Q: What does r2SCAN+rVV10 give for the etch step *NH + HF(g) → F (on 1 Ti) + *NH-H (HF splitting its H-F bond) on TiN(111), with a full layer of NH in the places of the next N (0.93 nm² surface cell) (remark: a surface atom is also pulled from its site)?
A: The d_N-H (new bond, product) is 1.02 Å.